1. Mn substituting for Sc at the coincidence interface of Al3Sc(111) with N-terminated TiN(111), one solute atom per 0.87 nm², matched at 1:4 surface cells, rotated by 0°, TiN strained by -3.4% and -3.4%: r2SCAN (remark: not checked against measurements; an idealized interface, with no sites tried inside the TiN; the conductor would break within itself first) E_seg^FS, substitutional solute from bulk Al3Sc to the Al3Sc fracture surface (negative = bound) -0.55 eV